## B2O5Sn2 [P1]
r2SCAN results
O 2p orbital occupancy per atom: 4.9
band center ε_2p − E_VBM of occupied O states: -4.48 eV

## GeNSc3 [Cmcm]
r2SCAN results
V_zz(Ge): 10.9 ×10²¹ V/m²
electric field gradient asymmetry η at the germanium nucleus: 0.28
absolute value of the nuclear quadrupole coupling constant of germanium: 51.8 MHz
max. NQR freq. (Ge): 8.58 MHz
V_zz(N): -0.65 ×10²¹ V/m²
electric field gradient asymmetry η at the nitrogen nucleus: 0.82

## CaScNpO6 [P-31c]
r2SCAN results
⟨q_Bader⟩(Ca): 1.67 e
⟨q_Bader⟩(Sc): 2.09 e
⟨q_Bader⟩(Np): 2.91 e
⟨q_Bader⟩(O): -1.11 e

## S19Tm10 [P4_2/n]
r2SCAN results
conduction-band effective mass parallel to the ab plane: 0.32 m₀
electron effective mass m_e* along the c direction: 0.66 m₀

## NaClO3 [P213]
r2SCAN results
electron effective mass m_n* (density of states): 24 m₀
effective density of states in the conduction band at 300 K: 2.9e+21 per cm³
energy separation to the next conduction band: 0.00 eV
m_h*: 9.3 m₀
valence band DOS mass: 21 m₀
N_v at 300 K: 2.4e+21 per cm³

## Cs3Ni3S8Ta2 [C2]
r²SCAN+rVV10 results
V_zz(Ta): 18.4 ×10²¹ V/m²
electric field gradient asymmetry η at the tantalum nucleus: 0.85
absolute value of the nuclear quadrupole coupling constant of tantalum: 1409 MHz
max. NQR freq. (Ta): 278 MHz

## F12MnP2 [P-1]
r²SCAN+U+rVV10 results
Mn 3d orbital occupancy per atom: 5.1
band center ε_3d − E_VBM of occupied Mn states: -1.23 eV
P 3p orbital occupancy per atom: 0.8
band center ε_3p − E_VBM of occupied P states: -6.96 eV
F 2p orbital occupancy per atom: 5.6
band center ε_2p − E_VBM of occupied F states: -3.80 eV

## W2NiIr9 [P4/mmm]
r2SCAN results
magnitude of the Ni spin magnetic moment with spin-orbit coupling: 0.75 μB

## Al2Cu3PdZr2 [P3m1]
r2SCAN results
mean Zr Bader volume: 14.3 Å^3
mean Pd Bader volume: 23.4 Å^3
mean Cu Bader volume: 17.9 Å^3
mean Al Bader volume: 10.3 Å^3

## CsSr2NpO5 [Immm]
r2SCAN results
electron effective mass m_n* (density of states): 19 m₀
effective density of states in the conduction band at 300 K: 2.1e+21 per cm³
gap to the next-higher conduction band in the same spin channel: 0.00 eV
valence band DOS mass: 19 m₀
N_v at 300 K: 2.1e+21 per cm³
valence-band separation E_v1 − E_v2 within the VBM spin channel: 0.47 eV

## Ba3In2 [P4_32_12]
r2SCAN results
magnetic moment per atom: 0.10 μB/atom

## Pt4Y2Zn3 [Cmce]
r2SCAN results
electronic DOS at the Fermi energy: 0.33 per eV per atom